Computed values

K₃LiPa₂Se₆ (C2/m) was studied in r2SCAN+rVV10, where its size of the spin moment per protactinium atom with spin-orbit interaction included equals 0.89 Bohr magnetons.